With r²SCAN+U, we obtain for BaNi2O4 [P6322] a total magnetic moment per atom of 0.00 μ_B/atom.